Computed values

rev-vdW-DF2 predicts that the band of the Si-O stretch of OH bonded to Hf and Si (mixed with the motion of the slab's own bonds; one mode per cell) at the reacting site after the step O-H* + Hf(OMe)4 → O-Hf(OMe)3* + MeOH on α-cristobalite SiO2(101) with 4.9 single silanols per nm² (1.6 nm² cell) (remark: the product may have lower forms) has an average length of the stretching bonds of 1.678 angstrom.
HSE06 ΔSCF on r²SCAN+rVV10 geometries gives a surface O atom (bonded to Ga and In, and to Mg of the adsorbate; 0.1 Å below the adsorbate-free surface's top heavy atom) beside intact adsorbed MgCp2 on bare non-crystalline InGaZnO<sub>4</sub> (θ = 0.86 nm⁻²) (remark: its lab check passed, but had no case like this; one small patch, and a learned potential made the glass; partly dissociated, with a bond stretched by over 18%; at best metastable, as a reacted form is lower) a BE(O 1s) relative to E<sub>vac</sub> of the surface prior to adsorption (single-line experimental calibration) of 536.24 eV and an O 1s core-level shift with respect to the substrate line of 0.19 eV.